Simulation summary

According to PET-MAD-S 1.6 (machine-learned potential), Mg2PbH6 (P-31m) (remark: without LO-TO splitting) has a highest optical phonon frequency at Γ of 1231 cm^-1.
At the PET-OMat-S+D3(BJ) (machine-learned potential) level, In$_{2}$AlAs$_{3}$ (Imm2) (remark: without LO-TO splitting) shows a highest optical phonon frequency at Γ of 342 cm^-1.